{"formula": "Ti2PbBaO6", "sg": "P4/mmm", "case": "10 GPa", "xc": "PBEsol", "lattice constant a [angstrom]": 3.885, "cell length c [angstrom]": 7.760, "ρ [g/cm3]": 7.603, "mean NN distance [angstrom]": 2.097, "shortest Ti–X distance (X in the first shell) [angstrom]": 1.919, "maximum first-shell bond length around titanium [angstrom]": 1.961}
{"formula": "MoNbN2", "sg": "P-6m2", "xc": "PBEsol", "lattice constant a [angstrom]": 2.895, "cell length c [angstrom]": 11.22, "ρ [g/cm3]": 8.842, "mean NN distance [angstrom]": 2.175, "shortest N–X distance (X in the first shell) [angstrom]": 2.158, "maximum first-shell bond length around nitrogen [angstrom]": 2.208}